Computed values

Formula	Space group	Case	Functional	Remark	Result
baddeleyite-type hafnium oxide	-	Ti_Hf-In_Hf complex, charge 0, spin 1/2, about C1 symmetry, nucleus: Hf with 7 O at 2.04 to 2.21 Å, 2.21 Å from the atom with the most spin	PBEsol on HSE06 geometries	hardly checked against measurements for such a metal; a lower, rearranged state exists; the isotropic part lacks core polarization	¹⁷⁷Hf Fermi contact hyperfine interaction -11.8 MHz; axial part (A∥ − A_iso)/2 of the ¹⁷⁷Hf hyperfine tensor -0.30 MHz
F_i in a-InGaZnO4	-	mean over sites	r2SCAN meta-GGA	a learned potential made the glass; not checked against measurements; a lower hop is often missed; one hop doesn't show how mobile it is	minimum F jump barrier, charge state -1 1.05 eV
intermediate in the gas-phase formation of ScHBr2 and SiHBrCl2 from ScBr3 and SiH2Cl2 via ligand exchange	-	singlet, with both the old and the new bonds	ωB97M-V//ωB97X-D3(BJ)	not checked against measurements	ΔH(298 K) relative to separated reactants 47.1 kJ/mol
clean GaP(110) slab	-	etch step COF2(g) → COF (on 1 P) + F (on 1 Ga) (COF2 breaking its C-F bond), 1.25 nm² cell	r2SCAN+rVV10	the saddle covers only a later part of the step	Bader charge on the reacting Ga atom in the transition state 1.00 e; Bader charge on the reacting P atom in the transition state -0.35 e; Bader charge on the reacting C atom in the transition state 1.58 e; Bader charge on the reacting F atom in the transition state -0.65 e
shorted Hf0.5Zr0.5O2-based FeCAP (Pca21 phase, (111) orientation) with Ir(111) electrodes	-	6 cation planes thick, ordered alloy, fcc Ir strained to fit the film, abrupt single-domain model, polarization counted from cubic fluorite, with 1/2 F added for each outermost cation at its top interface	RPBE on r2SCAN+rVV10 geometries	not checked against measurements	interface-averaged electron Schottky barrier in the up-polarized state minus that in the down-polarized state 0.00 eV; areal energy difference ΔE/A (polarised up minus polarised down) -0.17 J/m^2
amorphous In-Ga-Zn-O (In:Ga:Zn = 10:1:1)	-	In atom (bonded to 5 O; 2.56 Å from the defect) at interstitial H (charge -1; as a hydroxyl; nearest metals Ga at 2.4 Å, In at 2.6 Å, In at 2.7 Å, In at 2.7 Å and In at 3.2 Å)	HSE06 on r2SCAN geometries	such values missed their lab check, which had only other elements; a learned potential made the glass; metals trap two of the electrons, and in HSE06 such forms are almost never as stable as charge +1; includes a lasting rearrangement of the glass	¹¹⁵In quadrupole coupling C_Q (eQV_zz/h) 213 MHz
substitutional Rh on the Si site 2.3 Å below the Mo/Si-terminated (110) surface of tetragonal MoSi2	-	-	BEEF-vdW on rescaled rev-vdW-DF2 geometries	the same calculation in rev-vdW-DF2 missed its lab check on pure metals	substitutional energy of Rh at the Si site (μ_Rh and μ_Si from the pure solids) 2.06 eV; energy of the impurity at this site relative to the same kind of site 4.5 Å deep (negative means more stable here) -0.46 eV
saddle point for N migration into the Si-terminated (021) surface of ZrSi2	-	axes c < a < b, the most weakly bound atom of an adsorbed layer of 9.8 N atoms/nm² (6 per cell), with the others left on the surface, between its most stable site up to 2.58 Å deep and that 2.58 to 5.16 Å deep	rev-vdW-DF2	the layer reconstructs the surface, and other reconstructions may be lower	largest atomic displacement in the host lattice caused by all the cell's nitrogen atoms together 1.26 angstrom; E_strain of the host lattice (whole cell, due to all N atoms) 5.62 eV
bare Ag(111)	-	ordered monolayer of the carboxylic acid C7H5F9O2 (R-COOH → RCOO* + ½ H2, R = 1H,1H,2H,2H-perfluorohexyl)	optB88-vdW on rev-vdW-DF2 geometries	not checked against measurements; a small difference, which magnifies errors	ΔE per added molecule (2.32 → 2.78 molecules/nm², ΔE < 0 favorable) -0.7 eV; ΔE per added molecule (2.78 → 3.47 molecules/nm², ΔE < 0 favorable) -1.4 eV
isolated neutral Os–Ir atom pair	-	lowest electronic state found, the interaction energy over the bare nuclei's repulsion	scalar-relativistic r2SCAN	not checked against measurements	screening function at an interatomic distance of 0.45 Å 0.0410; screening function at an interatomic distance of 0.5 Å 0.0319; screening function at an interatomic distance of 0.6 Å 0.0194; screening function at an interatomic distance of 0.7 Å 0.0124; screening function at an interatomic distance of 0.8 Å 0.00812; screening function at an interatomic distance of 0.9 Å 0.00535
Mg3CdTe4	#215	Ti_i, an ordered alloy	HSE06 hybrid DFT	a lower state may be missing; this method missed its lab check on levels	emission FWHM at room temperature for hole capture in charge state +1 0.30 eV
rhombohedral YOF	R-3m	C on Y's site, with the pure elements as reservoirs	HSE06 hybrid DFT	an unsure finite-size correction; a hybrid suits this metal reservoir poorly; not checked against measurements	energy of formation for net charge -5 with the electron chemical potential at the VBM 36.96 eV